Formula  Symmetry  System  observed  Theory  Remark  Result
titanium iron boride Ti2FeB6  R-3m  -  -  r2SCAN meta-GGA  -  magnetic moment 0.44 μ_B/atom
Hf2Se4Te2Ti  P3m1  -  -  rVV10  -  c33 42.88 GPa; c44 11.16 GPa; Poisson's ratio from the Hill-averaged bulk and shear moduli 0.243
MgCdSSe  P63mc  -  -  BEEF-vdW  -  volume per atom 26.7 Å^3/atom
calcium aluminum telluride Ca3Al2Te6  R3  -  -  PET-OMAD-S (machine-learned potential)  -  formation energy from the elements -0.85 eV per atom
GeSiTa2Ti2  P4mm  +2.25% shear strain between [110] and [001]  -  HISS+SOC  -  calculated electronic band gap 0.00 eV
intermetallic CaMn2Sn2  I4/mmm  on the lattice of BaMn2Sn2  -  PET-OMat-S (machine-learned potential)  without LO-TO splitting  maximum zone-center phonon frequency (no LO-TO splitting) 174 cm^-1
sodium thallium sulfide NaTlS  P3m1  -  -  mBJ  -  directional harmonic mean hole mass ⟨1/mh*⟩⁻¹ 1.048 m_0
PtCu2  Fm-3m  -  -  MACE-MPA-0 (machine-learned potential)  -  volume per atom 16.6 Å^3/atom
CHf3N3Zr  Pm-3m  -0.8% biaxial strain in the (110) plane  -  DFT-LDA  -  calculated electronic band gap 0.00 eV
BrRbSe3  R3m  -  -  PBEsol+D3(BJ)  doubtful: it includes the strain energy of another functional's geometry  formation energy from the elements -0.38 eV per atom
Ga3In2P2Sb3  R3m  on the lattice of In2Ga3P2As3  -  WC  -  mean density of states in a window of roughly ±0.2 eV centred on EF 0.064 states/eV per atom
K3SSc3Se2Te3  Cm  +1.6% uniaxial strain along [100]  -  DFT (PBEsol)  -  strain energy per atom 1.299 meV atom⁻¹; uniaxial tensile stress (negative in compression) 0.943 GPa
ZrWSn2Se6S2  C2/m  -  -  HSE06 hybrid DFT  -  calculated electronic band gap 0.00 eV
CdSn2Se2Te  P3m1  +3% biaxial strain in the (0001) plane  -  DFT (PBEsol)  -  strain energy per atom 10.05 meV atom⁻¹; average of the two in-plane principal stresses (tension taken as positive) 2.046 GPa
CaPbC4N4S4  C2  -  -  HSE06 hybrid DFT  -  calculated lowest direct bandgap 3.916 eV
InGa2BP3Sb  Amm2  -  -  r2SCAN meta-GGA  -  volume per atom 21.1 Å^3/atom
VWS2Se2  Cm  -  -  rVV10  -  volume per atom 19.5 Å^3/atom
Mg3BN3  P4/mmm  +1.5% biaxial strain in the (001) plane  -  DFT (PBEsol)  -  lowest optical-branch frequency at the BZ center (negative for an imaginary mode) 145.5 cm^-1
intermetallic Mg2ZnY2Mn  I4mm  -  -  DFT (PBEsol)  -  density 4.439 g cm⁻³; ⟨dNN⟩ 2.944 angstrom; a-axis lattice constant 4.882 angstrom; cell parameter along the c axis 21.77 angstrom; average distance d_avg from Mg to the 12 nearest atoms 3.157 angstrom; average distance d_avg from Zn to the 12 nearest atoms 3.142 angstrom
As2GaIn5Sb4  C2  +4.5% biaxial strain in the (001) plane, other dimensions held  -  HISS  -  strain energy per atom 47.31 meV atom⁻¹; average of the two in-plane principal stresses (tension taken as positive) 4.578 GPa
silver scandium selenide AgScSe2  I-42d  -  -  AM05  -  volume per atom 26.9 Å^3/atom
intermetallic Hf2WAl3  R-3m  -  -  DFT (PBEsol)  without LO-TO splitting  maximum zone-center phonon frequency (no LO-TO splitting) 493 cm^-1
Ba2Cu2SSeTe  Cm  +1% biaxial strain in the (001) plane  -  HSE06 hybrid DFT  -  calculated electronic band gap 1.79 eV
scheelite-type yttrium orthovanadate  -  +1% uniaxial strain along [001]  -  DFT-LDA  -  strain energy per atom 0.627 meV atom⁻¹; uniaxial tensile stress (negative in compression) 1.767 GPa
intermetallic La4CuIn3  Pmm2  +1% uniaxial strain along [010], other dimensions held  -  r2SCAN meta-GGA  -  mean density of states in a window of roughly ±0.2 eV centred on EF 0.834 states/eV per atom; strain energy per atom 0.624 meV atom⁻¹; uniaxial tensile stress (negative in compression) 0.671 GPa
barium tin oxide Ba2Sn3O8  C2/m  -0.75% biaxial strain in the (001) plane  -  HISS  -  calculated electronic band gap 4.95 eV
barium strontium ruthenium phosphide BaSrRu4P4  Cmmm  -  -  HSE06 hybrid DFT  -  calculated electronic band gap 0.00 eV
niobium selenide Nb3Se  Pm-3n  -  -  vdW-DF3-opt1  -  volume per atom 16.7 Å^3/atom
intermetallic MgZr2Ti  P4/mmm  -  -  WC  -  mean density of states in a window of roughly ±0.2 eV centred on EF 0.946 states/eV per atom
magnesium indium oxide Mg3In2O6  R3m  -  -  DFT (PBEsol)  -  conduction-band effective mass 0.29 m_0
gallium nitride (GaN)  R3m  -  GaN (P63mc): band gap = 3.39 eV (bulk)  PBE0+SOC  -  calculated lowest direct bandgap 3.765 eV
MnFe2ZnN  P4/mmm  -  -  optB88-vdW  -  volume per atom 10.7 Å^3/atom